Simulation summary

the gas-phase reaction Al(CH3)2I → Al(CH2)I + CH4 / CCSD(T)//PBE0-D3(BJ) (remark: not checked against measurements) / ΔH_r(T = 298 K) 271.3 kJ mol⁻¹
Si-I, Be on a lattice site, in its lowest form at each charge / r²SCAN / lowest principal value of the elastic dipole tensor for q = -1, E_F = E_VBM (positive = expansive) -8.9 eV / middle eigenvalue of the elastic dipole tensor, charge state -1, E_F at the valence band maximum (positive for lattice expansion) -1.7 eV / P_1 in the -1 charge state for E_F = E_v (elastic dipole principal values ordered P_1 ≥ P_2 ≥ P_3, positive for dilatation of the crystal) -1.7 eV
gas-phase dissociative ionization e⁻ + MoCpMe → MoMe⁺ + Cp + 2 e⁻ / CCSD(T)//ωB97X-D3(BJ) (remark: not checked against measurements; some of this molecule's thresholds have a large triples correction) / reaction threshold energy from thermochemistry at 0 K 10.84 eV
SiO2 on 4H-SiC(0001) and (000-1), Si atom (bonded to 4 C at 1.89 Å; 3.6 Å from the defect's centre; 5.7 Å into the 4H-SiC from the interface at the Si face (0001) of 4H-SiC) at interstitial H (charge -1; 2.5 Å into the 4H-SiC from the interface at the Si face (0001) of 4H-SiC) in a stack / HSE06 ΔSCF (remark: atoms' shifts narrowly missed their lab check; one small model of the interface; the frozen core made Si's shifts 12% too large in test molecules) / Si 2p binding energy shift with respect to the same atom without the defect -0.46 eV
wet-etch step in which H2SO4 in water breaks the Ge-O bond of Ge(OH)3-OSiH3 (cluster model of the oxide formed on SiGe), 3 further explicit waters, etchant at 1 mol/L, its parts already together, an alternative to the lowest path found, associative path / ωB97M-V/C-PCM//B3LYP-D4 (remark: this method missed its lab check; rough, as a constrained structure stands in for a saddle) / activation free energy at 25 °C (largest rise from the reactants or any earlier minimum) 46.3 kJ mol⁻¹
amorphous 10:1:1 indium-gallium-zinc oxide, O atom (neighbours In at 2.17 Å (which has 6 O), In at 2.23 Å (5 O), In at 2.23 Å (5 O), In at 2.27 Å (6 O)), defect-free, quenched sample 4, 1 eV broadening, energy scale calibrated to ZnO's measured peak / LAK with a full core hole on r2SCAN geometries (remark: such values missed their lab check; a learned potential made the glass) / oxygen K-edge XAS onset (0.25 Mb cross-section threshold) 530.93 eV / E_centroid (O K-edge XAS, 528–548 eV) 538.29 eV / O K-edge XAS peak position (1st of 2 peaks) 532.7 eV / O K-edge XAS peak position (peak 2 of 2) 538.2 eV
MFM capacitor at V = 0 (film: Pca21 HfO2 (111), both electrodes: MoN (0001) with Mo termination), 6 cation planes thick, NiAs-type MoN strained to fit the film, abrupt single-domain model, polarization counted from cubic fluorite / TASK on r2SCAN+rVV10 geometries (remark: the same calculation in HSE06 missed its lab check; the electrode is strained by up to 5.9%) / φ_Bn at the interface where P points from the electrode into the film 2.15 eV / electron SBH at the interface on the head side of the polarization vector 2.03 eV / E_F − E_V at the interface that the polarisation points away from 3.66 eV / hole barrier height for polarization directed toward the interface 3.78 eV
the second transition state in the aqueous cleavage of the Hf-O bond of Hf(OH)3-OAl(OH)2(H2O) (a cluster model of doped or mixed HfO2) by H2O2 (keeping its O-O bond), 3 further explicit waters, etchant at 1 mol/L, a path on which the metal first binds the new group; at this point: H transfer / B3LYP-D4/C-PCM / Hf-O bond distance (bond to the leaving group) 2.223 Å / imaginary frequency magnitude 401 cm-1
gaseous RuClBr2, name: dibromochlororuthenium / ωB97X-D3(BJ) / Ru-Cl internuclear distance 2.199 Å / shortest Ru–Br bond length (central atom to ligand) 2.292 Å / longest centre–ligand distance r_max(Ru–Br) 2.330 Å / angle Br-Ru-Br 104 deg / smallest angle subtended at ruthenium by its bromine and chlorine neighbours 105 deg / θ_max(Br–Ru–Cl) 151 deg
V_Se in free-standing monolayer SnSe (puckered) / r2SCAN+rVV10 + SOC (remark: such values missed their lab check) / ε(+1/0) − E_v 0.31 eV / E_c − ε(+1/0) 0.99 eV / ε(+1/0) − E_vac -4.34 eV
Mo(CH2CHCHCH2)(CH2CHCCH2)* on Mo(110) / rev-vdW-DF2 / minimum Mo-Mo bond length between adsorbate and surface 2.42 Å / shortest C–Mo bond length between adsorbate and surface 2.12 Å / shortest H–Mo bond length between adsorbate and surface 2.17 Å / largest C-C bond length inside the adsorbate 1.51 Å / r_max(Mo–C), adsorbate-internal bonds 2.56 Å
single gas-phase pair of neutral Li and Ta atoms, lowest electronic state found, spin-unrestricted / scalar-relativistic Hartree-Fock (remark: unlike r2SCAN's) / 2M_S at R = 0.4 Å 4 / 2M_S at R = 0.45 Å 4 / 2M_S at R = 1.3 Å 6 / 2M_S at R = 1.4 Å 6 / 2M_S at R = 1.5 Å 6 / 2M_S at R = 1.6 Å 6
monoclinic (P21/c) HfO2 with Y on 3.12% of the cation sites and F on 1.56% of the anion sites, stress-free, one quasi-random Hf31YO63F cell / HSE06 on r2SCAN+rVV10 geometries (remark: not checked against measurements) / highest occupied state relative to that of the ferroelectric Pca2_1 phase (anion alignment) 0.03 eV / ΔE_CBM vs polar Pca21 phase (anion alignment) -0.34 eV
clean (100) surface of MgO, N atom (bonded to 2 C and Zr, and to Mg of the surface; one of 3 alike) of intact adsorbed ZrCp(NMe2)3, coverage 0.71 per nm² / r2SCAN ΔSCF on r2SCAN+rVV10 geometries (remark: its lab check passed, but had no case like this; a bond of the surface opens) / N 1s binding energy (referenced to the vacuum level of the adsorbate-free surface, calibrated to one measured line) 402.33 eV
biaxially strained (+1.5%) clean Si(001)-(2×1), reaction Ga (adatom) + Si (top layer) → Ga (top layer) + Si (adatom) (an adatom's exchange into the top layer), 2.44 nm² cell / HSE06-D3(BJ)//r2SCAN+rVV10 (remark: not checked against measurements; a bare dimer is flat rather than buckled in some state; on this stretched face a flat dimer may be lower) / energy of reaction 0.50 eV / E_rxn to the product, at the best site located 0.05 eV
gaseous Ti(NEt2)⁺, triplet, rearranged, cation of: (diethylamido)titanium / ωB97X-D3(BJ) / Ti-N internuclear distance 1.840 Å
Al-substituted rutile TiO2 (8-f.u. supercell, 2 Al_Ti, 1 oxygen vacancy), lowest arrangement found, (110) film strained 50% of the way to the lattice of SnO2, space group P1, the ideal rutile cell's axes a ≤ b / GGA-PBEsol (remark: not checked against measurements; its symmetry isn't settled) / lattice parameter a 4.545 Å / unit-cell dimension b 4.547 Å / c 3.080 Å / cell volume divided by the number of formula units 31.82 Å³ / maximum deviation from 90° of the angles between lattice vectors 0.9 deg
amorphous Si3N4 film surface with NH2 and NH site densities of 4.3 and 4.3 nm⁻², respectively, reaction [C5H7O2]* + Hf(OiPr)4 → OiPr* + [C5H7O2]Hf(OiPr)3 (Hf(OiPr)4 = tetraisopropoxohafnium) at a full inhibitor layer of acetylacetone (enol) (bound by Hacac + NH2* → C5H7O2* + NH3; 3.4 per nm²), less one molecule per cell,, 1.16 nm² cell, gas at 10 Pa / transition-state theory on r2SCAN+rVV10 (remark: not checked against measurements; crowded by its periodic images; its edge-sharing tetrahedra may be unusually reactive; one patch of a glass that a learned potential made; the slab has a lower form; with estimated vibrations) / log10 of the site-normalized net reaction rate in s⁻¹ at 150 °C, with competing channels neglected -26.3 / log10 of the site-normalized net reaction rate in s⁻¹ at 250 °C, with competing channels neglected -22.4 / log10 of the site-normalized net reaction rate in s⁻¹ at 350 °C, with competing channels neglected -19.8
SiOCH model surface of methylated a-SiO2 (2.8 Si-CH3/nm², 1.4 OH/nm²), reaction O-H* + RuCp2 → O-Ru(C5H5)* + CpH (RuCp2 = bis(cyclopentadienyl)ruthenium) at a full inhibitor layer of butylphosphonic acid (bound by BuPO3H2 + OH* → PC4H10O3* + H2O; 0.7 per nm²), 1.45 nm² cell / rev-vdW-DF2//r2SCAN+rVV10 (remark: not checked against measurements; one patch of a glass that a learned potential made; the slab may have a lower form) / saddle-point energy relative to the isolated reactants 1.77 eV / activation barrier from the adsorbed state 2.43 eV / ΔE‡ shift of the TS level by the inhibitor (inhibited − uninhibited, best site on each) 0.40 eV / energy of the adsorbed products relative to the separated reactants 1.02 eV / overall reaction energy, separated reactants to separated products 2.57 eV
the reaction CH3CC* → CH2CC* + H* on Ni/Si-terminated NiSi(111) / harmonic transition-state theory on RPBE//rev-vdW-DF2 / log10 k_f(200 °C) in s⁻¹ 5.3 / log10 k_f(300 °C) in s⁻¹ 6.6 / log10 k_f(400 °C) in s⁻¹ 7.6 / log10 of the backward rate constant in site⁻¹ s⁻¹ at 300 °C and unit coverages 5.5
Cl–H bond cleavage in adsorbed HCl, leaving Cl* and H*, on Mo3Si(110) with Si termination / optB88-vdW//rev-vdW-DF2 (remark: not checked against measurements) / reaction energy for separately adsorbed reactants and products -0.83 eV
a-Ga-Zn-O (cation ratio Ga:Zn = 2:1), O atom (bonded to 2 Ga and 1 Zn; 3.92 Å from the defect) at interstitial H (charge +1; as a hydroxyl; nearest metals Zn at 2.2 Å, Zn at 2.4 Å, Zn at 2.5 Å, Ga at 2.7 Å and Zn at 2.9 Å) / HSE06 on r2SCAN geometries (remark: such values missed their lab check; a learned potential made the glass) / ¹⁷O quadrupole coupling C_Q (eQV_zz/h) 5.10 MHz
amorphous InGaZnO4 quenched at 3 K/ps, O atom (bonded to 1 Ga and 2 Zn; 1.89 Å from the defect) at an O vacancy (charge +2; the missing O was bonded to 2 Ga and 1 Zn; nearest metals Ga at 1.9 Å, Zn at 1.9 Å, Ga at 2.0 Å, Zn at 3.2 Å and Zn at 3.3 Å) / HSE06 on r2SCAN geometries (remark: such values missed their lab check; a learned potential made the glass; the sign means little, as η is near 1) / ¹⁷O quadrupole coupling C_Q (eQV_zz/h) 5.03 MHz
α-Al2O3 (#167), N interstitial, charge 0, spin 1/2, about C1 symmetry, nucleus: N with 1 O at 1.31 Å and 3 Al at 1.87 to 2.04 Å, part of the defect and with the most spin / r2SCAN on HSE06 geometries / ¹⁴N quadrupole coupling constant e²qQ/h -6.04 MHz / Voronoi atomic spin population ρ 0.469 electrons
electron-induced dipolar dissociation of gaseous ZrBr3 into Br⁻ and ZrBr2⁺ / r2SCAN-D4//ωB97X-D3(BJ) (remark: not checked against measurements) / reaction threshold energy from thermochemistry at 0 K 8.39 eV
the reaction BCl3* → BCl2* + Cl* on Ni(111) / RPBE//rev-vdW-DF2 / saddle-point energy with respect to the gaseous reactant 0.26 eV
bare Mo(110) vs. a-SiO2 (4.1 OH/nm²), initial uptake of (diisopropylamino)silane after the inhibitor aniline (100 Pa; a full layer wherever it stays), precursor at 10 Pa / transition-state theory on optB88-vdW//r2SCAN+rVV10 (no better than guessing on published processes) (remark: r2SCAN+rVV10 missed its lab check on sticking probabilities; first steps on ideal surfaces, not a film's selectivity; one patch of a glass that a learned potential made; the limits are for a further step that takes 1 s or no time; the reference surface relaxed to a lower form; the slab has a lower form; this approach missed its lab check on selectivity; uptake on Mo(110) is rough) / minimum log10 ratio of the uptake rate on Mo(110) to that on SiO2 at 150 °C -19.3 / minimum log10 ratio of the uptake rate on Mo(110) to that on SiO2 at 250 °C -16.7 / minimum log10 ratio of the uptake rate on Mo(110) to that on SiO2 at 350 °C -14.8 / upper bound for the uptake rate on Mo(110) relative to that on SiO2, as log10, at 150 °C -15.3 / upper bound for the uptake rate on Mo(110) relative to that on SiO2, as log10, at 250 °C -13.5 / upper bound for the uptake rate on Mo(110) relative to that on SiO2, as log10, at 350 °C -12.1
monoclinic HfO2 (#14), Cu interstitial, charge +2, spin 1/2, about Ci symmetry, nucleus: Hf with 7 O at 2.03 to 2.25 Å, 3.78 Å from the atom with the most spin, mean of 2 alike / DD-PBE0 on HSE06 geometries (remark: hardly checked against measurements for such a metal; the isotropic part lacks core polarization) / isotropic hyperfine coupling constant of ¹⁷⁷Hf 1.65 MHz / axial part (A∥ − A_iso)/2 of the ¹⁷⁷Hf hyperfine tensor 0.63 MHz
CH4 adsorbed on the hydroxylated anatase TiO2 (001) surface (4.7 terminal OH nm⁻²), coverage 0.78 per nm², intact / RPBE-D3//r2SCAN+rVV10 (remark: not checked against measurements; the real surface's reconstruction is left out) / ΔE_ads (negative means binding) -0.21 eV
solid Zr(C13H15)(C7H7) (C13H15 has SMILES CC(C)(C)[c-]1ccc2ccccc21, C7H7 has SMILES C1=CC=C[CH-]C=C1), molecular crystal, space group P21/c, 4 formula units per primitive cell / rev-vdW-DF2 (remark: this method missed its lab check on differences between like compounds; this functional's sublimation energies depend on the pseudopotentials) / sublimation energy at 0 K without ZPE 131.2 kJ mol⁻¹ / sublimation enthalpy at 298 K from the static energy with a −2RT correction 126.3 kJ mol⁻¹ / negative of the intermolecular lattice energy 134.5 kJ mol⁻¹ / energy of the gas-phase optimised molecule relative to the isolated molecule in its crystal conformation -3.2 kJ mol⁻¹
Cr-for-Zr substitution in a freestanding 1T-phase ZrS2 monolayer / dielectric-dependent range-separated hybrid r2SCAN (remark: such values missed their lab check) / ε(+1/−1) − E_v 0.76 eV / E_c − ε(+1/−1) 2.10 eV / ε(+1/-1) − E_vac -6.75 eV
the aqueous reaction SiHF2(GeH3) + H2O2 → H2O + SiF2(OH)(GeH3), undissociated molecules at 1 mol/L in pure water, no explicit solvent / DLPNO-CCSD(T)/CBS//B3LYP-D4 plus ωB97M-V/SMD solvation (remark: checked against only a few measurements) / free-energy change ΔG from reactants to products at 25 °C -463.6 kJ mol⁻¹